Within r2SCAN+rVV10, RaSr2P2 (P-3m1) is found to have an EFG tensor eigenvalue Vzz for Ra of 1.00 ×10²¹ V/m², a quadrupole asymmetry parameter for radium of 0.00, an EFG tensor eigenvalue Vzz for Sr of 4.21 ×10²¹ V/m², a quadrupole asymmetry parameter for strontium of 0.00, an absolute value of the nuclear quadrupole coupling constant of strontium of 31.0 MHz and a Sr NQR frequency ν_NQR (highest line) of 5.17 MHz.

FrBaVSe4 (P21/m, monoclinic) was studied in r2SCAN+rVV10, where its EFG tensor eigenvalue Vzz for V equals -1.55 ×10²¹ V/m², its quadrupole asymmetry parameter for vanadium equals 0.53, its absolute value of the nuclear quadrupole coupling constant of vanadium equals 1.95 MHz and its V NQR frequency ν_NQR (highest line) equals 0.405 MHz.